First-principles data

1. InGeS3 (P-31m): r²SCAN+rVV10 calculated E_gap 1.44 eV
2. trigonal ordered ZnGa0.5Al1.5 (P-3m1, #164): G0W0 from r²SCAN excited-electron lifetime at 2 eV from one-shot GW 13.7 fs, G0W0 electron inelastic scattering length at 2 eV 20.6 nm, G0W0 electron inelastic scattering length at 5 eV 4.5 nm, G0W0 hole lifetime at 2 eV 12.7 fs, G0W0 hole inelastic mean free path at 2 eV 16.1 nm
3. orthorhombic ReNiB (Pnma, #62): r²SCAN, with independent particles imaginary part of the film's refractive index at 193 nm 2.13, n_film(193 nm) 1.82, thickness for OD 3 at 193 nm 50 nm
4. orthorhombic YTa2NbO6 (Cmcm, #63), temperature: 300: Boltzmann equation in the hybrid HSE06 HSE06-BTE ⟨κ_l⟩ at 300 K 22.78 W m⁻¹ K⁻¹, HSE06 Boltzmann-transport lattice thermal conductivity κ_l along the poorest-conducting direction at 300 K 9.54 W m⁻¹ K⁻¹, ratio of κ_L along the most conductive direction to that along the least conductive at 300 K (Boltzmann transport, HSE06) 3.09, HSE06-BTE average phonon linewidth normalized by frequency at 300 K 0.44 %, off-diagonal fraction κ_OD/κ_L at 300 K from phonon Boltzmann transport at the HSE06 level 0.60 %
5. SmEr9Bi2Pt2Sn7Ge2SiO42 (C2/m): r2SCAN meta-GGA E_form -2.59 eV per atom
6. tetragonal Ti3TcZn (I4mm, #107), spin-orbit: if heavy: linear response in r²SCAN electron-phonon coupling constant λ 0.53
7. monoclinic NdHf3S6 (C2/m, #12): r²SCAN+rVV10 (remark: 4f moments left out) net spin moment 0.00 μB/atom
8. monoclinic Ti4N3 (P2/c, #13): r2SCAN meta-GGA atomic volume 10.8 A^3/atom